At the r2SCAN+rVV10 level, the 8-formula-unit perovskite SrZrO₃ cell containing 1 W in place of Zr and 1 vacant Sr site (lowest arrangement found, stress-free, space group P1) (remark: not checked against measurements) shows a mean strontium–ligand distance of 2.689 Å, a shortest Sr bond length of 2.464 Å, an effective number of nearest neighbors around Sr of 8.5, a largest strontium shift from the ideal position of 0.21 Å, a mean zirconium–ligand distance of 2.088 Å and a shortest Zr bond length of 2.041 Å.
At the r2SCAN+rVV10 level, a perovskite SrZrO₃ supercell of 8 formula units with 1 Zr replaced by Zn and another 2 by Nb (lowest arrangement found, stress-free, space group P-1) (remark: not checked against measurements) shows a mean strontium–ligand distance of 2.686 Å, a shortest Sr bond length of 2.513 Å, an effective number of nearest neighbors around Sr of 8.4, a largest strontium shift from the ideal position of 0.26 Å, a mean zinc–ligand distance of 2.110 Å and a shortest Zn bond length of 2.037 Å.
At the r2SCAN+rVV10 level, a (111)-oriented SrZrO₃/BaZrO₃ perovskite superlattice (2 and 2 cation planes in turn, stress-free, space group P-1) (remark: not checked against measurements) shows a mean strontium–ligand distance of 2.763 Å, a shortest Sr bond length of 2.555 Å, an effective number of nearest neighbors around Sr of 8.8, a largest strontium shift from the ideal position of 0.04 Å, a mean barium–ligand distance of 2.902 Å and a shortest Ba bond length of 2.696 Å.
According to r2SCAN+rVV10, perovskite (SrTiO₃)_8 containing 4 Sr-site Ca and 4 Ti-site Zr (one quasi-random cell, stress-free, space group P1) (remark: not checked against measurements) has a mean strontium–ligand distance of 2.642 Å, a shortest Sr bond length of 2.413 Å, an effective number of nearest neighbors around Sr of 8.4, a largest strontium shift from the ideal position of 0.20 Å, a mean calcium–ligand distance of 2.511 Å and a shortest Ca bond length of 2.336 Å.
According to r2SCAN+rVV10, Sn-substituted perovskite SrHfO₃ (2 Sn on Hf sites per 8 formula units) (one quasi-random cell, stress-free, space group P21/m) (remark: not checked against measurements) has a mean strontium–ligand distance of 2.690 Å, a shortest Sr bond length of 2.506 Å, an effective number of nearest neighbors around Sr of 8.3, a largest strontium shift from the ideal position of 0.17 Å, a mean tin–ligand distance of 2.062 Å and a shortest Sn bond length of 2.058 Å.